Q: What does DFT-PBEsol give for CdCN2 (C2/m) (remark: doubtful)?
A: The hole effective mass (harmonic mean over directions) is 0.819 m_0.